According to r2SCAN+rVV10 with HSE06 band edges, a film of CaF2(110) (Fm-3m) on Ga2AsP(100) (P-4m2) [zincblende (110)] has a valence-band offset (CaF2 minus Ga2AsP) of -5.49 eV and a conduction-band offset (CaF2 minus Ga2AsP) of 2.24 eV.
According to HSE06 + SOC, the GaAs0.6875Sb0.3125–AlAs heterointerface on a (001) In0.375Al0.625As substrate has a conduction-band offset (AlAs minus GaAs0.6875Sb0.3125) of 0.184 eV, a valence-band offset (GaAs0.6875Sb0.3125 minus AlAs) of 0.796 eV, a theoretical bandgap of GaAs0.6875Sb0.3125 of 0.758 eV and a theoretical bandgap of AlAs of 1.74 eV.
At the r2SCAN+rVV10 with HSE06 band edges level, a film of Nb4AlC3(0001) (P63/mmc) on MgSiN2(010) (Pna21) (remark: this method failed a lab check: a barrier's change between two metals on one substrate) shows a Schottky barrier Φ_n of 2.49 eV and a Schottky barrier Φ_p of 3.10 eV.
At the r2SCAN+rVV10 with HSE06 band edges level, P42/mnm ZnSb2O6(101) on P2/c InTaO4(010) shows a valence-band offset (ZnSb2O6 minus InTaO4) of -0.727 eV and a conduction-band offset (ZnSb2O6 minus InTaO4) of -3.27 eV.
At the HSE06 + SOC level, the Si0.78125Ge0.125Sn0.09375–Si0.875Ge0.125 heterointerface on a (001) Si0.875Ge0.125 substrate shows a conduction-band offset (Si0.875Ge0.125 minus Si0.78125Ge0.125Sn0.09375) of 0.0123 eV, a valence-band offset (Si0.78125Ge0.125Sn0.09375 minus Si0.875Ge0.125) of 0.377 eV, a theoretical bandgap of Si0.78125Ge0.125Sn0.09375 of 0.681 eV and a theoretical bandgap of Si0.875Ge0.125 of 1.07 eV.
At the DFT-r2SCAN level, Nb6Ga3N2 (space group P63/mcm) shows a total magnetic moment per atom of 0.0 μ_B/atom.
According to r2SCAN+rVV10 with HSE06 band edges, Fm-3m Rb2O(110) on Pm-3m CsPbF3(110) has a valence-band offset (Rb2O minus CsPbF3) of 1.27 eV and a conduction-band offset (Rb2O minus CsPbF3) of 1.26 eV.
According to HSE06 + SOC, the In0.5625Al0.125Ga0.3125As–In0.5Al0.375Ga0.125As heterointerface on a (001) InP substrate has a conduction-band offset (In0.5Al0.375Ga0.125As minus In0.5625Al0.125Ga0.3125As) of 0.284 eV, a valence-band offset (In0.5625Al0.125Ga0.3125As minus In0.5Al0.375Ga0.125As) of 0.139 eV, a theoretical bandgap of In0.5625Al0.125Ga0.3125As of 0.771 eV and a theoretical bandgap of In0.5Al0.375Ga0.125As of 1.19 eV.
According to r2SCAN+rVV10 with HSE06 band edges, a film of SiO2(01-11) (P3221) on ZnSnAs2(110) (I-42d) has a valence-band offset (SiO2 minus ZnSnAs2) of -3.63 eV and a conduction-band offset (SiO2 minus ZnSnAs2) of 3.59 eV.
At the r2SCAN+rVV10 level, LiBr(100) (Fm-3m)/Cu3NbSe4(100) (P-43m) shows a closest atomic contact across the interface of 2.48 Å.
According to a dielectric-dependent hybrid + SOC, KTaO3/CaSnO3 on GdScO3(001) (remark: this method failed a lab check: barrier for electrons) has a conduction-band offset (CaSnO3 minus KTaO3) of 0.568 eV.
At the DFT-r2SCAN level, Mn5B6 (space group Cmmm) shows a highest magnetic moment on any atom of 2.43 μ_B, a J_s of 1.46 T, a magnitude of the spin polarisation P at the Fermi energy of 23 % and an E(lowest non-FM order) − E(FM) of 8 meV per magnetic atom.
According to r2SCAN+rVV10, Hf2Si(101) (I4/mcm)/AlN(10-10) (P63mc) has a closest atomic contact across the interface of 2.11 Å and an interface dipole potential of 0.146 eV.
According to HSE06 + SOC, the GaN–In0.375Ga0.625N heterointerface on a (0001) In0.25Ga0.75N substrate has a conduction-band offset (In0.375Ga0.625N minus GaN) of -0.748 eV, a theoretical bandgap of GaN of 2.83 eV and a theoretical bandgap of In0.375Ga0.625N of 1.89 eV.
At the r2SCAN+rVV10 level, Pm-3m BaSnO3(110) on Fd-3m Y2Ti2O7(110) shows a work of interfacial separation of 1.44 J m⁻², a closest atomic contact across the interface of 1.81 Å and an interface dipole potential of 0.498 eV.
At the r2SCAN+rVV10 with HSE06 band edges level, a film of NaI(110) (Fm-3m) on CdZnTe2(100) (P-4m2) [zincblende (110)], fit 2 shows a valence-band offset (NaI minus CdZnTe2) of -1.47 eV and a conduction-band offset (NaI minus CdZnTe2) of 1.47 eV.
According to r2SCAN+rVV10, P63/mmc Ti(0001) on P42/nmc ZrO2(100), fit 4 (remark: this method failed a lab check: work of separation) has a work of interfacial separation of 2.60 J m⁻².
According to r2SCAN+rVV10 with HSE06 band edges, a film of BN(0001) (P63/mmc) on Bi2O2Se(112) (I4/mmm), fit 2 has a valence-band offset (BN minus Bi2O2Se) of -1.43 eV and a conduction-band offset (BN minus Bi2O2Se) of 3.14 eV.
According to r2SCAN+rVV10 with HSE06 band edges, a film of ZnPdF6(0001) (R-3) on ZrS2(0001) (P-3m1) has a valence-band offset (ZnPdF6 minus ZrS2) of -3.11 eV and a conduction-band offset (ZnPdF6 minus ZrS2) of -0.880 eV.
According to HSE06 + SOC, InAs0.9375Sb0.0625/In0.5625Al0.4375As on GaSb(001) has a conduction-band offset (In0.5625Al0.4375As minus InAs0.9375Sb0.0625) of 0.536 eV, a valence-band offset (InAs0.9375Sb0.0625 minus In0.5625Al0.4375As) of 0.143 eV, a theoretical bandgap of InAs0.9375Sb0.0625 of 0.208 eV and a theoretical bandgap of In0.5625Al0.4375As of 0.887 eV.
At the r2SCAN+rVV10 level, AgCl(100) (Fm-3m)/Bi2Se3O10(100) (C2/c) shows a work of interfacial separation of 0.354 J m⁻², a closest atomic contact across the interface of 2.40 Å and an interface dipole potential of -0.235 eV.
At the r2SCAN+rVV10 with HSE06 band edges level, a film of BaTiO3(010) (Amm2) on SiGe(110) (F-43m) shows a valence-band offset (BaTiO3 minus SiGe) of -3.33 eV and a conduction-band offset (BaTiO3 minus SiGe) of -0.828 eV.
At the r2SCAN+rVV10 with HSE06 band edges level, Fm-3m NaBr(110) on F-43m LiZnN(110) shows a valence-band offset (NaBr minus LiZnN) of -2.60 eV and a conduction-band offset (NaBr minus LiZnN) of 0.841 eV.
According to r2SCAN with HSE06 band edges, V in contact with ZnTe(001) (remark: this method failed a lab check: a barrier's change between two contacts on one III–V crystal; this method failed a lab check: a barrier's change between two nitrides or other such compounds on Si or Ge) has a Schottky barrier Φ_n of 1.31 eV and a Schottky barrier Φ_p of 0.648 eV.
According to r2SCAN+rVV10, Au(100) (Fm-3m)/Ag2SiS3(001) (P21/c) (remark: this method failed a lab check: work of separation) has a work of interfacial separation of 1.03 J m⁻².
According to DFT-r2SCAN, rhombohedral yttrium(II) oxide (space group R-3m, no. 166) has a total magnetic moment per atom of 0.0 μ_B/atom.
According to r2SCAN+rVV10, YZn(100) (Pm-3m)/ZnS(100) (F-43m) has a closest atomic contact across the interface of 2.61 Å and an interface dipole potential of -2.86 eV.
At the DFT-r2SCAN level, L12 trinickel silicide shows a D_calc of 8.15 g/cm³, a formation energy ΔE_cp relative to the most competing phases of -19 meV/atom, a cohesive energy of 5.09 eV per atom and a total DOS at the Fermi energy of 0.51 per eV per atom. Experimentally, it has a density of 7.9 g/cm³ (cubic).
At the r2SCAN+rVV10 level, MoC(10-10) (P-6m2)/SnO2(110) (P42/mnm) shows a closest atomic contact across the interface of 1.38 Å and an interface dipole potential of -0.888 eV.
According to r2SCAN+rVV10, HfB2(0001) (P6/mmm)/K2Se(111) (Fm-3m) (remark: this method failed a lab check: work of separation) has a work of interfacial separation of 0.655 J m⁻².
At the r2SCAN+rVV10 level, TiO2(101) (I41/amd)/K2PtS2(001) (Immm) shows a work of interfacial separation of 0.493 J m⁻², a closest atomic contact across the interface of 2.65 Å and an interface dipole potential of 2.73 eV.
At the r2SCAN+rVV10 with HSE06 band edges level, a film of Au(100) (Fm-3m) on MgO(100) (Fm-3m) (remark: this method failed a lab check: a barrier's change between two metals on one substrate) shows a Schottky barrier Φ_n of 3.65 eV and a Schottky barrier Φ_p of 3.04 eV.